DFT results

Q: What does ωB97M-V//ωB97X-D3(BJ) give for the gas-phase dissociation GeMeI⁺ → GeI + CH3⁺ (remark: not checked against measurements)?
A: The D(0 K) is 3.91 eV.

Q: What does ωB97M-V//ωB97X-D3(BJ) give for the gas-phase dissociation AlMe2Br⁻ → AlMeBr + CH3⁻ (remark: not checked against measurements)?
A: The D(0 K) is 3.87 eV.

Task: estimate the ωB97M-V//ωB97X-D3(BJ) result for the gas-phase dissociation Mg(OH)⁺ → Mg⁺ + OH (remark: not checked against measurements).
Answer: D(0 K) 3.21 eV

Task: estimate the ωB97M-V//ωB97X-D3(BJ) result for the dissociation of Ru(C2H4)⁺ into Ru and C2H4⁺ in the gas phase (remark: not checked against measurements; an atom's spin-orbit lowering may be too small).
Answer: D(0 K) 5.07 eV

Task: estimate the ωB97M-V//ωB97X-D3(BJ) result for the gas-phase dissociation CF2=CH⁺ → CF2C + H⁺ (parent molecule: 2,2-difluorovinyl radical) (remark: not checked against measurements; a ground state's spin is unsure).
Answer: D(0 K) 7.62 eV

Task: estimate the ωB97M-V//ωB97X-D3(BJ) result for the gas-phase reaction SnBrI2⁻ → SnBrI⁻ + I (remark: not checked against measurements).
Answer: D(0 K) 2.98 eV

Q: What does ωB97M-V//ωB97X-D3(BJ) give for the gas-phase dissociation B(CF3)Cl2⁻ → B(CF3)Cl + Cl⁻ (remark: not checked against measurements)?
A: The D(0 K) is 2.75 eV.

Q: What does ωB97M-V//ωB97X-D3(BJ) give for the gas-phase dissociation CHBr2⁺ → CHBr + Br⁺ (remark: not checked against measurements; a ground state's spin is unsure)?
A: The D(0 K) is 6.57 eV.